DFT results

| Formula | Space group | System | Method | Remark | Result |
|---|---|---|---|---|---|
| ordered Sn0.5Ge0.5 | P6_3mc | - | DFT-r2SCAN | - | density of states within about 0.2 eV of the Fermi level 0.017 states/eV per atom |
| AlB2-type NbB2 | P6/mmm | at 2 GPa | DFT (LDA) | - | density of states within about 0.2 eV of the Fermi level 0.324 states/eV per atom; mean Fermi velocity 8.551 10⁵ m/s |
| SrZn2Sb2 | P-3m1 | +4.5% (0001) biaxial strain | DFT-PBE | doubtful | density of states within about 0.2 eV of the Fermi level 0.088 states/eV per atom |
| PdZn | P4/mmm | lattice parameters set to NiZn values | DFT-PBE | - | density of states within about 0.2 eV of the Fermi level 0.186 states/eV per atom; mean Fermi velocity 11.69 10⁵ m/s; shear modulus (Hill average) 105.2 GPa; Young's modulus (Hill average) 285.5 GPa; elastic constant C11 498.6 GPa; elastic constant C12 214.6 GPa |
| Rb | I4/mmm | - | rev-vdW-DF2 | - | density of states within about 0.2 eV of the Fermi level 0.891 states/eV per atom; mean Fermi velocity 7.236 10⁵ m/s; energy relative to the bcc structure -0.78 meV/atom |
| AlB2-type TiB2 | P6/mmm | - | DFT-r2SCAN | - | density of states within about 0.2 eV of the Fermi level 0.129 states/eV per atom; Drude plasma energy (mean over directions) 3.700 eV; Drude plasma energy (in the basal plane) 3.790 eV; Drude plasma energy (along c) 3.515 eV; resistivity times mean free path, ρλ (mean over directions) 22.92 10⁻¹⁶ Ω m²; resistivity times mean free path, ρλ (in the basal plane) 21.09 10⁻¹⁶ Ω m² |
| B2 RuAl | - | - | DFT-PBEsol | - | density of states within about 0.2 eV of the Fermi level 0.778 states/eV per atom; mean Fermi velocity 5.671 10⁵ m/s; Drude plasma energy (mean over directions) 7.873 eV; resistivity times mean free path, ρλ (mean over directions) 5.542 10⁻¹⁶ Ω m² |
| YAu2 | I4/mmm | - | WC | - | density of states within about 0.2 eV of the Fermi level 0.362 states/eV per atom; mean Fermi velocity 6.450 10⁵ m/s |
| YGa6 | Pm-3m | - | DFT-PBE | doubtful | density of states within about 0.2 eV of the Fermi level 0.622 states/eV per atom |
| AuCu3-type LaTl3 | - | - | DFT-PBEsol | - | density of states within about 0.2 eV of the Fermi level 0.542 states/eV per atom; mean Fermi velocity 6.348 10⁵ m/s; shear modulus (Hill average) 24.62 GPa; Young's modulus (Hill average) 64.21 GPa; elastic constant C11 80.49 GPa; elastic constant C12 41.72 GPa |
| TiRh3 | Pm-3m | - | DFT-PBEsol | - | density of states within about 0.2 eV of the Fermi level 0.870 states/eV per atom; mean Fermi velocity 4.204 10⁵ m/s; shear modulus (Hill average) 147.8 GPa; Young's modulus (Hill average) 373.0 GPa; elastic constant C11 394.5 GPa; elastic constant C12 193.7 GPa |
| LaCu2 | P6/mmm | under 2.5 GPa pressure | DFT-r2SCAN | - | density of states within about 0.2 eV of the Fermi level 0.574 states/eV per atom; mean Fermi velocity 5.779 10⁵ m/s; Drude plasma energy (mean over directions) 5.386 eV; Drude plasma energy (in the basal plane) 5.785 eV; Drude plasma energy (along c) 4.484 eV; resistivity times mean free path, ρλ (mean over directions) 10.99 10⁻¹⁶ Ω m² |
| AlB2-type ScB2 | P6/mmm | applied [11-20]–[0001] shear of +1.5% | DFT-r2SCAN | - | density of states within about 0.2 eV of the Fermi level 0.281 states/eV per atom; mean Fermi velocity 6.305 10⁵ m/s; Drude plasma energy (mean over directions) 5.579 eV; resistivity times mean free path, ρλ (mean over directions) 10.60 10⁻¹⁶ Ω m²; energy relative to the unstrained cell 1.333 meV/atom; shear stress 2.839 GPa |
| cubic antiperovskite MgCNi3 | - | under 6 GPa pressure | DFT (LDA) | - | density of states within about 0.2 eV of the Fermi level 0.833 states/eV per atom |
| 211 MAX phase Ti2AlC | - | - | DFT (LDA) | - | density of states within about 0.2 eV of the Fermi level 0.331 states/eV per atom |
| RuMg | P-6m2 | - | DFT-r2SCAN | doubtful | density of states within about 0.2 eV of the Fermi level 1.012 states/eV per atom; mean Fermi velocity 2.766 10⁵ m/s |